When a (10-10) slab of palladium gold antimonide (PdAuSb₂) (≈15 Å thick, Sb → As substitution at the outermost Sb sites) is calculated with PBEsol, the mean distance to the nearest neighbour is 2.685 Å, the height between the outermost atoms is 12.60 Å and the distance from a replaced site to the nearest atom of the rest of the film is 2.527 Å.